Co5Ru3 (space group P-6m2) by GGA-PBE => E_f 0.12 eV per atom
ZrSiO4 (space group Cmmm) by LAK => E_f -3.09 eV per atom [experimental value: ZrSiO4 (zircon, I41/amd): formation enthalpy -2034.2 kJ/mol, or -3.5138 eV/atom (298 K)]
trigonal Mn5HgTe6 (space group P3m1, No. 156) by MACE-MPA-0 (machine-learned potential) => E_f -0.14 eV per atom
cubic SiIn (space group Fm-3m, No. 225) by PET-MAD-S 1.6 (machine-learned potential) => E_f 0.46 eV per atom